r2SCAN gives orthorhombic Zr$_{3}$Sc$_{13}$ (Amm2, No. 38) an elastic stiffness constant C$_{11}$ of 120 GPa, an elastic stiffness constant C$_{12}$ of 31.4 GPa, an elastic stiffness constant C$_{13}$ of 42.8 GPa, an elastic stiffness constant C$_{22}$ of 112 GPa, an elastic stiffness constant C$_{23}$ of 32.2 GPa and an elastic stiffness constant C$_{33}$ of 118 GPa.
r2SCAN+rVV10 predicts that orthorhombic NbBaKS$_{4}$ (Pnma, No. 62) has a magnitude of C$_{Q}$(Ba) of 42.4 MHz, a highest ν$_{NQR}$(Ba) of 24.3 MHz, an electric field gradient V$_{zz}$ at Nb of -1.64 ×10²¹ V/m², an EFG asymmetry (Nb) of 0.90, a magnitude of C$_{Q}$(Nb) of 12.7 MHz and a highest ν$_{NQR}$(Nb) of 1.96 MHz.
r2SCAN predicts that Ir8Pd (I4/mmm) has an elastic stiffness constant C$_{11}$ of 630 GPa, an elastic stiffness constant C$_{12}$ of 179 GPa, an elastic stiffness constant C$_{13}$ of 240 GPa, an elastic stiffness constant C$_{33}$ of 582 GPa, an elastic stiffness constant C$_{44}$ of 233 GPa and an elastic stiffness constant C$_{66}$ of 165 GPa.
r2SCAN gives Zr4ZnAlN2 (P-6m2) a NN Zr–N separation of 2.25 Å, a NN Zr–Zn separation of 2.93 Å and a NN Zr–Al separation of 2.98 Å.
r2SCAN+rVV10 gives rhombohedral Pb$_{2}$TlNaCl$_{6}$ (R3, No. 146) an average electron effective mass of 1.60 mₑ.
r2SCAN predicts that orthorhombic La$_{3}$Si$_{4}$ (Immm, No. 71) has an elastic stiffness constant C$_{11}$ of 144 GPa, an elastic stiffness constant C$_{12}$ of 61.9 GPa, an elastic stiffness constant C$_{13}$ of 32.2 GPa, an elastic stiffness constant C$_{22}$ of 115 GPa, an elastic stiffness constant C$_{23}$ of 44.8 GPa and an elastic stiffness constant C$_{33}$ of 164 GPa.
r2SCAN predicts that orthorhombic In$_{3}$Au$_{2}$PtY$_{2}$Gd (Amm2, No. 38) has a n(In 5p) per atom summed over filled states of 2.3 and an In 5p-band center vs. E$_{F}$ (occupied states) of -2.66 eV.
r2SCAN+rVV10 predicts that orthorhombic AuLaSrSe$_{2}$S (Cmcm, No. 63) has a density of states effective mass for electrons of 0.27 mₑ, a conduction band effective density of states N$_{c}$ at 300 K of 3.4e+18 per cm³, a splitting between the lowest and second-lowest conduction bands of 0.46 eV, a hole eff. mass of 0.87 mₑ, a hole DOS mass m$_{dh}$ of 0.97 mₑ and a 300 K effective density of valence-band states N$_{V}$ of 2.4e+19 per cm³.